{"compound": "Mo2SSe2Te", "space_group": "P21/m", "system": "+2.4% biaxial strain in the (001) plane, other dimensions held", "method": "LAK", "electron effective mass m* [m_e]": 0.71}
{"compound": "ordered Hf₀.₅Zr₀.₅O₂", "space_group": "#115", "system": "uniaxial strain ∥ [001]: +1%", "method": "GGA-PBE", "electron effective mass m* [m_e]": 0.91}